Calculated properties

- MoSTe, atomically thin sheet, 180°-twisted bilayer, S-on-Te stacking: HSEsol (remark: doubtful) CBM depth below vacuum 3.27 eV
- BiSbSeTe2, sheet, two layers, parallel, Te over Bi: LDA (remark: doubtful) CBM depth below vacuum 5.31 eV